Q: What does r2SCAN meta-GGA give for an additional O atom in a-Hf₄₁Si₁₁N₄₈ (in one cell, at the highest saddle of the easiest endless path, with nearby atoms Si 1.90, Hf 2.02, Hf 2.15 Å away) (remark: a learned potential made the glass)?
A: The ωim of O in the fixed host, lowest of three modes is 109 cm-1, the frozen-host O vibrational frequency ν2 (second of three in ascending order) is 302 cm-1 and the highest of the three O vibrational frequencies with host atoms fixed is 532 cm-1.